Calculated properties

Crystal	Symmetry	System	Theory	Remark	Surface energy γ [J/m²]
(100)-oriented Al2Ta3 surface	P4/mbm	10.4 Å slab	DFT (PBEsol)	-	2.86
Cr2GaC	R-3m	(11-20) surface, 8.5 Å film	HSE06 hybrid DFT	doubtful: it includes the strain energy of another functional's geometry	1.68
(110)-oriented GaCr2V2Se8 surface	Imm2	10.1 Å slab	r2SCAN meta-GGA	-	0.28
Nb2WTiO8	Cmmm	(100) surface, 6.8 Å film	r2SCAN meta-GGA	-	0.87
(11-20)-oriented SnPdSe2 surface	R-3m	5.9 Å slab	DFT (PBEsol)	-	0.52
(100)-oriented CuHfSi2 surface	P4/nmm	3.7 Å slab	r2SCAN+SOC	-	1.69
(110)-oriented CoIr2Ru surface	P4/mmm	7.5 Å slab	DFT (PBEsol)	-	3.29
(101)-oriented Mo4VGeSi2 surface	I4/mcm	8.6 Å slab	HSEsol	doubtful: it includes the strain energy of another functional's geometry	2.53
IrBi2	C2/m	(110) surface, 7.8 Å film	TM	doubtful: it includes the strain energy of another functional's geometry	1.08
(100)-oriented Al2GaP2Sb surface	I-4m2	8.0 Å slab	r2SCAN meta-GGA	-	0.75
(100)-oriented AlRu3Sc2 surface	Cmmm	8.7 Å slab	r2SCAN+SOC	doubtful: it includes the strain energy of another functional's geometry	2.14
(010)-oriented Co3WTi2Ge3 surface	Amm2	15.7 Å slab	r2SCAN meta-GGA	doubtful	2.19
potassium aurate(III)	Cmcm	(100) face, 4.3 Å slab	HSE06 hybrid DFT	-	0.16
CdHgSSe	Pmn21	(100) surface, 8.5 Å film	HISS	doubtful: it includes the strain energy of another functional's geometry	0.25
(110)-oriented Pd2Nb surface	I4/mmm	11.8 Å slab	DFT (PBEsol)	-	1.94
(110)-oriented Au2V3 surface	I4/mmm	8.6 Å slab	PET-MAD-S 1.6 (machine-learned potential)	-	1.78